Computed values

Heusler Ru2MnGa / BLYP / Mn spin magnetic moment ms: 2.64 μB